Simulation summary

Compound; Space group; Case; Method; Remark; Theoretical smallest direct gap [eV]
ordered W0.25Mo0.75Se2; Pmm2, No. 25; -; rev-vdW-DF2; -; 1.091
MoSSe; P63mc; +0.8% uniaxial strain along [1-100]; GW (G0W0 from PBE); doubtful; 2.155
defect chalcopyrite ZnGa2S4; I-4; -0.5% uniaxial strain along [100]; HSE06@PBE; -; 3.462
ZrGeSi2O8; C2/m, No. 12; biaxially strained by +2.4% in the (001) plane, cell otherwise fixed; DFT (LDA); -; 2.648